Simulation summary

Within r²SCAN+rVV10, RuSrGe (P4/nmm) is found to have a computed band gap Eg of 0.0 eV.